Calculated properties

Within HISS, a neutral Pt-on-Bi antisite (site 1 of 2) in Sr8PtBi5 (I-4) (28-atom cell) is found to have a density of states within about 0.4 eV of the Fermi level of 0.422 states/eV per atom.